Computed values

Compound	Symmetry	Case	Functional	Remark	Result
ScSiSe$_{3}$	No. 148	-	rev-vdW-DF2	-	volume 24 Å³/atom
CuGa2PS2	I-4m2	-	MACE-MPA-0 (machine-learned potential)	-	elastic constant C44 41.22 GPa; Poisson's ratio (Hill average) 0.311; longitudinal speed of sound in a polycrystal 5.231 km/s; transverse speed of sound in a polycrystal 2.741 km/s; elastic Debye temperature 337.1 K
Ta2Mo5	I4/mmm	-	HSE12s	-	theoretical band gap 0.0 eV
TiNb$_{3}$S$_{4}$Se$_{4}$	No. 156	at 4.5 GPa	r²SCAN+D3(BJ)-ATM	-	net magnetic moment 0.2 μB/atom
C$_{10}$H$_{6}$Ga$_{2}$F$_{4}$N$_{4}$	No. 12	-1.5% uniaxial strain along [001]	DFT-LDA	-	theoretical smallest direct gap 3.736 eV
PtCu$_{2}$Al$_{3}$	No. 123	-	SevenNet-0 (machine-learned potential)	-	volume 14 Å³/atom
In$_{4}$Hf$_{2}$SnO$_{12}$	No. 1	-	r2SCAN meta-GGA	-	lattice constant a 6.196 Å; lattice constant b 6.256 Å; lattice constant c 6.298 Å; density 8.036 g/cm³; mean distance to the nearest neighbour 2.077 Å
C$_{5}$H$_{13}$N$_{3}$O$_{3}$	No. 2	+1% biaxial strain in the (001) plane	r²SCAN+D3(BJ)	doubtful	mean electron effective mass 6.84 m_e